Computed values

* NaInS2 in R-3m, +2.4% biaxial strain in the (0001) plane, other dimensions held: GLLB-SC calculated smallest direct gap 3.581 eV